compound  case  theory  remark  log₁₀[r(1 Torr, 25 °C)/s⁻¹] for reaction from the gas phase (r per free site)  log₁₀[r(1 Torr, 250 °C)/s⁻¹] for reaction from the gas phase (r per free site)  log₁₀[r(1 Torr, 600 °C)/s⁻¹] for reaction from the gas phase (r per free site)
(2×1) Si(100) with one chlorine atom chemisorbed on each atom of the surface dimers  etch step (*Ge)2(*GeCl)SiCl + HCl(g) → (*Ge)(*GeCl)SiCl2 + *GeH (HCl breaking the Si-Ge back bond; Ge in place of three of the site's Si neighbours), 1.18 nm² surface cell  transition-state theory on RPBE//r2SCAN+rVV10  r2SCAN+rVV10 missed its lab check on barriers; a higher saddle may lie on the way  -36.2  -19.4  -10.4